{"compound": "NaMgSb", "space_group": "No. 129", "method": "HSE06", "theoretical widest gap near the Fermi level [eV]": 1.585, "theoretical gap between filled and empty levels [eV]": 1.585}
{"compound": "frankdicksonite (barium difluoride)", "method": "HSE06", "bulk modulus [GPa]": 58, "observed": "bulk modulus = 57 GPa"}
{"compound": "LaAg2Al2", "space_group": "No. 67", "method": "PBEsol", "density of states within about 0.4 eV of the Fermi level [states/eV per atom]": 0.607}
{"compound": "MgAg2GeS4", "space_group": "I-4", "method": "HSE06", "electron effective mass [electron masses]": 0.23}